Computed values

Task: estimate the DFT (LDA) result for N2SiZn (space group R3m).
Answer: bulk modulus 198 GPa

Q: What does DFT (r2SCAN) give for Al6AsBN6 (space group R3m)?
A: The density of states within about 0.4 eV of the Fermi level is 0.059 states/eV per atom.

Q: What does DFT (LDA) give for CoMn4PdV6 (space group I4/mmm)?
A: The density of states within about 0.4 eV of the Fermi level is 0.958 states/eV per atom, the spin polarisation near the Fermi level is 1.42 % and the largest spin moment on one atom is 0.645 μB.

Task: estimate the hybrid DFT (HSE06) result for zircon LuO4V ((001) plane strained biaxially by +0.8%).
Answer: lattice constant a 7.092 Å, lattice constant c 6.183 Å, density 6.192 g/cm³, mean distance to the nearest neighbour 1.794 Å, shortest distance from Lu to its first shell of neighbours 2.286 Å and longest distance from Lu to its first shell of neighbours 2.400 Å
In the lab, unstrained LuO4V (zircon type, I41/amd) shows a = 7.024, c = 6.232 Å and a density of 6.23 g/cm³.

Task: estimate the DFT (PBEsol) result for In4AlN5 (space group R3m).
Answer: shear modulus (Hill average) 57.76 GPa, Young's modulus (Hill average) 152.9 GPa, elastic constant C11 235.2 GPa, elastic constant C12 101.7 GPa, elastic constant C13 87.26 GPa and elastic constant C33 281.8 GPa

Q: What does LAK give for Pb2Sn2Te5Zn (space group Imm2)?
A: The density of states within about 0.2 eV of the Fermi level is 0.096 states/eV per atom.

Q: What does TASK give for HgS6Zn5 (space group P3m1)?
A: The mean electron mass is 0.31 electron masses.

Q: What does r²SCAN+SOC give for Al2CNTi2 (space group Imm2)?
A: The volume is 12 Å³ per atom.

Task: estimate the GW (G₀W₀@HSE06) result for Be2MgS4Zn (space group P-42m).
Answer: calculated band gap 4.9 eV

Q: What does HSE12s give for BaBi2O2SrTe3 (space group Cm)?
A: The volume is 30 Å³ per atom.

Q: What does TM give for SnTe4Ti (space group P3m1) ((0001) plane strained biaxially by +1.5%)?
A: The calculated band gap is 0.0 eV.

Task: estimate the SOGGA result for AlCOY (space group R-3m).
Answer: hole mass (harmonic mean over directions) 0.398 m_e

Q: What does hybrid DFT (HSE06) give for Al4HgSSb4 (space group R3m) (remark: without LO-TO splitting)?
A: The top optical phonon is 448 cm⁻¹.

Q: What does DFT (r2SCAN) give for BeS2Zn (space group R3m) ((0001) plane strained biaxially by +0.8%)?
A: The energy relative to the unstrained cell is 1.145 meV/atom and the mean in-plane stress, positive in tension is 1.446 GPa.

Task: estimate the DFT (LDA) result for HfVGe4 (space group C2/m).
Answer: volume 16 Å³ per atom

Q: What does hybrid DFT (HSE06) give for Ba2FO3Sc (space group P4/nmm) (in the Ba2YO3F lattice)?
A: The calculated band gap is 5.3 eV.

Q: What does PBEsol+SOC give for Br2ClCs3 (space group P-3m1)?
A: The elastic constant C33 is 17.57 GPa, the elastic constant C44 is 10.01 GPa, the Poisson's ratio (Hill average) is 0.304, the longitudinal speed of sound in a polycrystal is 2.395 km/s, the transverse speed of sound in a polycrystal is 1.270 km/s and the elastic Debye temperature is 119.2 K.

Task: estimate the hybrid DFT (HSE06) result for BaIrNiZn (space group R3m).
Answer: volume 22 Å³ per atom

Q: What does DFT (PBEsol) give for AsSc2 (space group P4/nmm) (remark: without LO-TO splitting)?
A: The top optical phonon is 299 cm⁻¹.

Task: estimate the revPBE0 result for Ba3Hf2O7 (space group I4/mmm).
Answer: volume 16 Å³ per atom

Q: What does PET-OMat-S (machine-learned potential) give for Ge2Si3Sn3 (space group P3m1)?
A: The volume is 27 Å³ per atom.

Task: estimate the GFN1-xTB (tight binding) result for 3R-MoSe2 (space group R3m) (-3% uniaxial strain along [11-20]) (remark: doubtful: it relaxed to a cell whose proportions differ from the given one's by over 8%).
Answer: volume 20 Å³ per atom

Q: What does DFT (r2SCAN) give for AgF6Na (space group R-3) (uniaxial strain ε = -1% along [1-100])?
A: The lattice constant a is 5.090 Å, the lattice constant c is 14.68 Å, the density is 3.678 g/cm³, the mean distance to the nearest neighbour is 1.943 Å, the shortest distance from F to its first shell of neighbours is 1.890 Å and the longest distance from F to its first shell of neighbours is 1.890 Å.

Task: estimate the DFT (PBEsol) result for HfPt2O6 (space group P-31m).
Answer: energy of formation -1.6 eV per atom